DFT results

| compound | space group | system | method | result |
|---|---|---|---|---|
| Ga13Ge2 | R-3m | - | PET-OMAD-S (machine-learned potential) | formation enthalpy 0.1 eV/atom |
| SnCdS2 | #160 | uniaxially strained by -0.75% along [1-100] | PBE+D3(BJ) | direction-averaged hole mass mh (harmonic mean) 0.427 m0; energy relative to the unstrained structure 0.189 meV/atom; uniaxial stress (tension positive) -0.241 GPa |